Simulation summary

Task: estimate the DFT-r2SCAN result for FeNO (I4/mmm).
Answer: nearest neighbours (N–N) 1.14 Å, nearest neighbours (Fe–N) 1.88 Å and nearest neighbours (Fe–O) 2.10 Å

Q: What does DFT-r2SCAN give for Mg2Na5Tl4 (P2/m)?
A: The nearest neighbours (Mg–Mg) is 3.01 Å, the nearest neighbours (Mg–Tl) is 3.03 Å, the nearest neighbours (Na–Tl) is 3.25 Å and the nearest neighbours (Na–Mg) is 3.26 Å.

Q: What does DFT-r2SCAN give for K3O6PdSc2 (C2/m)?
A: The nearest neighbours (Pd–O) is 2.10 Å, the nearest neighbours (Sc–O) is 2.10 Å and the nearest neighbours (K–O) is 2.57 Å.

Task: estimate the DFT-r2SCAN result for TiAuGa (F-43m).
Answer: nearest neighbours (Au–Ga) 2.62 Å and nearest neighbours (Ti–Au) 2.62 Å

Q: What does DFT-r2SCAN give for C2Cr4GeZn (P-6m2)?
A: The nearest neighbours (Cr–C) is 2.01 Å, the nearest neighbours (Cr–Ge) is 2.65 Å and the nearest neighbours (Cr–Zn) is 2.75 Å.

Q: What does DFT-r2SCAN give for Cs2O12Te3Zr (R-3m)?
A: The nearest neighbours (Te–O) is 1.87 Å, the nearest neighbours (Zr–O) is 2.08 Å and the nearest neighbours (Cs–O) is 3.19 Å.

Task: estimate the r2SCAN+rVV10 result for Br6Rb2Ru (Fm-3m).
Answer: nearest neighbours (Ru–Br) 2.49 Å and nearest neighbours (Rb–Br) 3.65 Å

Q: What does DFT-r2SCAN give for Ga3In2Mg8 (Cmmm)?
A: The nearest neighbours (Mg–Ga) is 2.84 Å and the nearest neighbours (Mg–In) is 2.88 Å.

Q: What does DFT-r2SCAN give for Mn2Pd8Ti (C2/m)?
A: The nearest neighbours (Mn–Pd) is 2.66 Å, the nearest neighbours (Ti–Pd) is 2.69 Å and the nearest neighbours (Pd–Pd) is 2.73 Å.

Q: What does DFT-r2SCAN give for Ge6La2Zn3 (Cmcm)?
A: The nearest neighbours (Ge–Ge) is 2.47 Å, the nearest neighbours (Zn–Ge) is 2.57 Å and the nearest neighbours (La–Ge) is 3.18 Å.

Task: estimate the r2SCAN+U result for CoCuF6Zn (C2/c).
Answer: nearest neighbours (Cu–F) 1.94 Å, nearest neighbours (Zn–F) 1.94 Å and nearest neighbours (Co–F) 2.00 Å

Q: What does r2SCAN+rVV10 give for GdKTe6Th (Amm2)?
A: The nearest neighbours (Te–Te) is 2.78 Å, the nearest neighbours (Th–Te) is 3.12 Å, the nearest neighbours (Gd–Te) is 3.16 Å and the nearest neighbours (K–Te) is 3.59 Å.